| Crystal | Symmetry | Method | Result |
|---|---|---|---|
| Al₂TaO₄ | Imma, #74 | PBEsol | density of states within about 0.4 eV of the Fermi energy 0.382 states/eV per atom |
| Al₅Cu₃Pt₂ | P4/mmm, #123 | HSE12s | theoretical band-gap energy 0.00 eV |